* Y2AgF8 (space group C2/m), lattice fixed to that of La2AgF8: r2SCAN+rVV10 electronic density of states near the Fermi level (within about 0.4 eV) 0.224 states/eV per atom
* YbRu2Si2 (space group I4/mmm): optB88-vdW electronic density of states near the Fermi level (within about 0.4 eV) 0.413 states/eV per atom
* Sn4Ge2Si3C3 (space group Cm): LDA electronic density of states near the Fermi level (within about 0.4 eV) 0.202 states/eV per atom
* La3YSc4Sb4 (space group I4mm), sheared by +5.4% between the [001] and [100] axes: r2SCAN+SOC electronic density of states near the Fermi level (within about 0.4 eV) 0.972 states/eV per atom, strain energy per atom 8.433 meV per atom, shear component of the stress tensor 1.748 GPa
* IrGe2 (space group Pnnm): LDA electronic density of states near the Fermi level (within about 0.4 eV) 0.415 states/eV per atom
* LaYSc2Au4Si4 (space group C2/m): HSE06 electronic density of states near the Fermi level (within about 0.4 eV) 0.344 states/eV per atom
* LaCuIn3 (space group Fmm2): r2SCAN+SOC electronic density of states near the Fermi level (within about 0.4 eV) 0.320 states/eV per atom
* ordered ReS0.75Se1.25 (space group P3m1): r2SCAN+D3(BJ) (remark: doubtful: a missing or small moment may come from starting with too little spin, or none) electronic density of states near the Fermi level (within about 0.4 eV) 0.876 states/eV per atom
* CrAu5 (space group C2/m): HISS (remark: not the ground state) electronic density of states near the Fermi level (within about 0.4 eV) 0.235 states/eV per atom, spin polarisation in the vicinity of the Fermi level 14.39 %, max. atomic spin moment ms 4.284 μ_B
* BaCa4Zn (space group P4/mmm): LDA electronic density of states near the Fermi level (within about 0.4 eV) 1.213 states/eV per atom
* NiS2 (space group Pa-3), lattice fixed to that of AgS2: LDA electronic density of states near the Fermi level (within about 0.4 eV) 0.874 states/eV per atom, max. atomic spin moment ms 0.000 μ_B; vs lab value: unstrained NiS2 (pyrite, Pa-3): ordered moment 1.2 μB (for Ni, antiferromagnetic moment)
* VTa4TiC6 (space group P-3m1): r2SCAN electronic density of states near the Fermi level (within about 0.4 eV) 0.344 states/eV per atom
* Zr6AlGa2N3 (space group C2/m): HSE06 electronic density of states near the Fermi level (within about 0.4 eV) 0.301 states/eV per atom
* RuCuAl4 (space group P4/mcc): PBEsol electronic density of states near the Fermi level (within about 0.4 eV) 0.545 states/eV per atom
* NbZr5C6 (space group P-3m1), lattice fixed to that of NbTi5C6: r2SCAN electronic density of states near the Fermi level (within about 0.4 eV) 0.190 states/eV per atom
* In4AuAs5 (space group Imm2): PBEsol electronic density of states near the Fermi level (within about 0.4 eV) 0.397 states/eV per atom, maximum zone-centre phonon frequency ω_max of the modelled cell 213.3 cm⁻¹